Q: What does HSE06 on r2SCAN geometries give for an O atom (bonded to 2 In, 1 Ga and 1 Zn; to 1 In, 1 Ga and 2 Zn without the defect; 2.80 Å from the defect) at interstitial H (charge +1; as a hydroxyl; nearest metals Zn at 2.4 Å, Zn at 2.5 Å, Zn at 2.6 Å, In at 2.7 Å and Zn at 2.9 Å) in amorphous InGaZnO4 (remark: such values missed their lab check; a learned potential made the glass; includes a lasting rearrangement of the glass)?
A: The oxygen-17 quadrupolar coupling C_Q is 3.07 MHz.

Q: What does rev-vdW-DF2 give for the reaction CH2CO* → CH2C* + O* on Ru(10-15)?
A: The breaking C-O bond distance at the TS is 1.76 Å, the magnitude of the imaginary frequency at the transition state in the rigid-slab approximation is 494 cm^-1, the transition-state net Bader charge of the adsorbate is -1.09 e and the zero-point vibrational energy correction to the forward reaction barrier is -0.06 eV.